Calculated properties

Q: What does one-shot HSE06 on r2SCAN+rVV10 orbitals and geometries give for a freestanding (1̄01)-oriented monoclinic ZrO₂ (P21/c) thin film with a thickness of 8 cation layers (HF uptake: 1 per 35 Å² per face) (remark: this method missed its lab check; sensitive to the arrangement of H; the k-mesh can miss a band edge)?
A: The ionisation energy (from the bulk band edge, mean of both faces) is 8.35 eV.

Q: What does one-shot HSE06 on r2SCAN+rVV10 orbitals and geometries give for a substrate-free Hf₀.₅Zr₀.₅O₂ film 6 cation layers thick, cut parallel to the (100) plane of the antipolar Pbca crystal (hkl relative to a 10.0 Å × 5.2 Å × 5.1 Å cell, alternating Hf and Zr cation planes, each surface covered with 4 H₂O per 27 Å² cell) (remark: not checked against measurements; some molecules are loosely bound and turn easily; sensitive to the arrangement of H; the k-mesh can miss a band edge)?
A: The ionisation energy (mean of both faces) is 8.68 eV, the electron affinity (mean of both faces) is 2.87 eV and the calculated band gap (counting any surface states) is 5.8 eV.

Task: estimate the one-shot HSE06 on r2SCAN+rVV10 orbitals and geometries result for a free-standing (110) slab of tetragonal (P42/nmc) HfO₂ with 6 cation layers (Miller indices referred to a 3.6 × 3.6 × 5.2 Å cell, 1×2 surface cell, clean surfaces, symmetry-constrained) (remark: not checked against measurements; keeps its phase only while its symmetry is held; the k-mesh can miss a band edge).
Answer: ionisation energy (mean of both faces) 8.87 eV, electron affinity (mean of both faces) 3.43 eV and calculated band gap (counting any surface states) 5.4 eV